DFT results

Within hybrid DFT (HSE06), the (001) surface of CaNbO3 (Pnma) (5.5 Å film) is found to have a density of states within about 0.2 eV of the Fermi level of 0.301 states/eV per atom. Within hybrid DFT (HSE06), the (100) surface of MnPtCu2 (I4/mmm) (7.4 Å film) is found to have a density of states within about 0.2 eV of the Fermi level of 0.236 states/eV per atom, a spin polarisation near the Fermi level of -2.59 % and a largest spin moment on one atom of 4.512 μB. A (112̄0)-oriented surface of PtPd₂Te₃Se₃ (P3m1) (thickness t = 5.9 Å) was studied in DFT (r2SCAN), where its density of states within about 0.2 eV of the Fermi level equals 0.319 states/eV per atom. Within HISS, the (010) surface of Au2Al (Cmc21) (8.9 Å film) is found to have a density of states within about 0.2 eV of the Fermi level of 0.303 states/eV per atom. Within HSEsol, a (100) film of MgZrSb (about 11 Å thick (on the ordered crystal's own axes), with Cd for the outermost Mg) is found to have a density of states within about 0.2 eV of the Fermi level of 0.329 states/eV per atom. Within DFT (PBEsol), a (110)-oriented slab of Ru-Au-Al compound Ru₂AuAl₃ (≈11-Å-thick layer, indices in the ordered crystal's lattice basis) is found to have a density of states within about 0.2 eV of the Fermi level of 0.358 states/eV per atom. Within optB86b-vdW, a (112̄0)-oriented surface of CoWP₂ (cobalt tungsten phosphide) (P6₃/mmc) (thickness t = 6.5 Å) (remark: doubtful) is found to have a density of states within about 0.2 eV of the Fermi level of 0.728 states/eV per atom. Within r2SCAN+SOC, a two-dimensional structure of Hf₂TaS₄Se₂ (C2/m) (4L) is found to have a density of states within about 0.2 eV of the Fermi level of 0.335 states/eV per atom. Within MS1, the (110) surface of Hf2TaRu (P4/mmm) (11.3 Å film) is found to have a density of states within about 0.2 eV of the Fermi level of 0.912 states/eV per atom. A (112̄0)-oriented surface of BaLaTe₂ (barium lanthanum telluride) (R3̄m) (thickness t = 4.6 Å) was studied in DFT (r2SCAN), where its density of states within about 0.2 eV of the Fermi level equals 0.931 states/eV per atom. Within DFT (r2SCAN), the (100) surface of W2Mo (I4/mmm) (11.0 Å film) is found to have a density of states within about 0.2 eV of the Fermi level of 0.885 states/eV per atom. the Fe-Rh-In compound FeRh₂In (Fm3̄m) was studied in DFT (r2SCAN), where its density of states within about 0.2 eV of the Fermi level equals 0.911 states/eV per atom, its mean Fermi velocity equals 2.081 10⁵ m/s, its spin polarisation near the Fermi level equals -62.21 % and its largest spin moment on one atom equals 3.499 μB. A (112̄0)-oriented surface of IrB₃ (iridium boride) (P6̄m2) (thickness t = 5.8 Å) was studied in hybrid DFT (HSE06) (remark: doubtful), where its density of states within about 0.2 eV of the Fermi level equals 0.247 states/eV per atom. the Mg-Ga-Sn compound Mg₄GaSn₅ (P4/mmm) was studied in BEEF-vdW, where its density of states within about 0.2 eV of the Fermi level equals 0.423 states/eV per atom. HfTaSe₂Te₂ (P2/m) was studied in HSE06+D3(BJ), where its density of states within about 0.2 eV of the Fermi level equals 0.358 states/eV per atom. A (001)-oriented surface of Nb₆Mo₅Ge (niobium molybdenum germanide) (Immm) (thickness t = 13.5 Å) was studied in DFT (r2SCAN), where its density of states within about 0.2 eV of the Fermi level equals 0.763 states/eV per atom. Within hybrid DFT (HSE06), a (100)-oriented surface of TiNbSi₄ (titanium niobium silicide) (C2/m) (thickness t = 6.8 Å) is found to have a density of states within about 0.2 eV of the Fermi level of 0.402 states/eV per atom. the Sc-Hf-Ir-Cu compound ScHfIrCu (F4̄3m) was studied in rev-vdW-DF2, where its density of states within about 0.2 eV of the Fermi level equals 0.702 states/eV per atom and its mean Fermi velocity equals 3.903 10⁵ m/s. Within vdW-DF-cx, a (110)-oriented surface of Ir-Pt compound IrPt₈ (I4/mmm) (thickness t = 11.7 Å) is found to have a density of states within about 0.2 eV of the Fermi level of 1.842 states/eV per atom. the Ti-Ni-Cu compound TiNi₂Cu (P4/mmm) was studied in DFT (PBEsol), where its density of states within about 0.2 eV of the Fermi level equals 0.386 states/eV per atom and its mean Fermi velocity equals 4.282 10⁵ m/s. Within DFT-LDA, a (101)-oriented surface of LaCu₂P₂ (lanthanum copper phosphide) (I4/mmm) (thickness t = 11.0 Å) is found to have a density of states within about 0.2 eV of the Fermi level of 0.355 states/eV per atom. Within DFT (r2SCAN), the Ti-Fe-Ir compound Ti₂FeIr (P4/mmm) is found to have a density of states within about 0.2 eV of the Fermi level of 0.488 states/eV per atom, a mean Fermi velocity of 3.816 10⁵ m/s, a spin polarisation near the Fermi level of 39.92 %, a shear modulus (Hill average) of 95.89 GPa, a Young's modulus (Hill average) of 246.5 GPa and an elastic constant C11 of 342.1 GPa. Within r2SCAN+SOC, ZrInSb₂ (zirconium indium antimonide) (Amm2) is found to have a density of states within about 0.2 eV of the Fermi level of 0.299 states/eV per atom and a mean Fermi velocity of 7.155 10⁵ m/s. Within r2SCAN+rVV10, Ru2CoCuAl2 (P4/mmm) is found to have a density of states within about 0.2 eV of the Fermi level of 0.997 states/eV per atom.